DFT results

With r²SCAN+rVV10, we obtain for a cubic Cu$_{3}$TaS$_{4}$ (110)/orthorhombic Sr$_{3}$P$_{4}$ (010) junction an ideal work of separation (W$_{sep}$) of 1.03 J/m², a minimum distance across the interface d$_{min}$ of 2.14 angstrom and an interfacial dipole energy of 0.86 eV.
Calculations on a tetragonal CdZnTe$_{2}$ (100) [zincblende (110)]/c-BN (110) junction with r²SCAN+rVV10 yield an ideal work of separation (W$_{sep}$) of 0.28 J/m², a minimum distance across the interface d$_{min}$ of 3.17 angstrom and an interfacial dipole energy of -0.20 eV.
Calculations on a cubic Sc$_{2}$O$_{3}$ (110)/tetragonal AlGaAs$_{2}$ (112) [zincblende (110)] junction with r²SCAN+rVV10 yield an ideal work of separation (W$_{sep}$) of 0.84 J/m², a minimum distance across the interface d$_{min}$ of 1.79 angstrom and an interfacial dipole energy of -2.16 eV.
With r²SCAN+rVV10, we obtain for P-3m1 CaO2H2(0001) on Fm-3m CaTe(100) an ideal work of separation (W$_{sep}$) of 0.37 J/m², a minimum distance across the interface d$_{min}$ of 2.40 angstrom and an interfacial dipole energy of -1.86 eV.
Calculations on Al (111) on top of IrO$_{2}$ (110) (rutile type) with r²SCAN+rVV10 (remark: this method failed its lab check) yield a separation work of 3.49 J/m², an interfacial work of adhesion (bounded above by 2γ of the metal) of 2.06 J/m² and a contact angle θ of 0 °.
Calculations on F-43m InSb(100) on P4/nmm SrHCl(001) with r²SCAN+rVV10 yield an ideal work of separation (W$_{sep}$) of 0.20 J/m², a minimum distance across the interface d$_{min}$ of 3.13 angstrom and an interfacial dipole energy of 0.17 eV.
Calculations on a tetragonal ZnSiAs$_{2}$ (110)/chalcopyrite MgGeP$_{2}$ (110) junction with r²SCAN+rVV10 yield an ideal work of adhesion of 1.91 J/m², a closest atomic contact across the interface of 2.24 angstrom and a dipole at the interface of 0.30 eV.
Calculations on a L12 ScRh$_{3}$ (100)/cubic ErSb (100) junction with r²SCAN+rVV10 yield an ideal work of separation (W$_{sep}$) of 3.02 J/m², a minimum distance across the interface d$_{min}$ of 2.57 angstrom and an interfacial contact potential of 0.83 eV.
With r²SCAN+rVV10, we obtain for a C15 YRh$_{2}$ (100)/ferroelectric orthorhombic ZrO$_{2}$ (100) junction (remark: this method failed a lab check: work of separation) an ideal work of separation (W$_{sep}$) of 2.14 J/m².
With r²SCAN+rVV10, we obtain for a tetragonal TiSb$_{2}$ (112)/wurtzite-derived Mg$_{2}$PN$_{3}$ (100) junction (remark: this method failed a lab check: work of separation) an ideal work of separation (W$_{sep}$) of 1.31 J/m².
With r²SCAN+rVV10, we obtain for Cr(110) on GeO2(110) (rutile structure) (remark: this method failed its lab check) a separation work of 2.37 J/m², an interfacial work of adhesion (bounded above by 2γ of the metal) of 2.37 J/m² and a contact angle θ of 104 °.
With r²SCAN+rVV10, we obtain for a hexagonal Cr$_{2}$AlC (0001)/orthorhombic Y$_{3}$Ge$_{4}$ (001) junction an ideal work of separation (W$_{sep}$) of 3.56 J/m², a minimum distance across the interface d$_{min}$ of 2.44 angstrom and an interfacial contact potential of 0.30 eV.
Calculations on Hf (0001) on top of LiGaO$_{2}$ (010) (β-NaFeO2 type) with r²SCAN+rVV10 (remark: this method failed its lab check) yield a separation work of 2.59 J/m², an interfacial work of adhesion (bounded above by 2γ of the metal) of 2.59 J/m² and a contact angle θ of 79 °.
Calculations on a rock-salt MgO (100)/monoclinic Pb$_{2}$O$_{3}$ (10$\bar{1}$) junction with r²SCAN+rVV10 yield an ideal work of separation (W$_{sep}$) of 0.74 J/m², a minimum distance across the interface d$_{min}$ of 2.13 angstrom and an interfacial dipole energy of -0.30 eV.
Calculations on a tetragonal CdSnP$_{2}$ (110)/cubic CdS (110) junction with r²SCAN+rVV10 yield an ideal work of adhesion of 1.31 J/m², a closest atomic contact across the interface of 2.49 angstrom and a dipole at the interface of -0.06 eV.
Calculations on Pd(001) on Hf-ended SrHfO3(010) (orthorhombic perovskite structure) with r²SCAN+rVV10 (remark: this method failed a lab check: a work of adhesion's change between two substrates) yield a separation work of 1.50 J/m², an interfacial work of adhesion (bounded above by 2γ of the metal) of 1.50 J/m² and a contact angle θ of 107 °.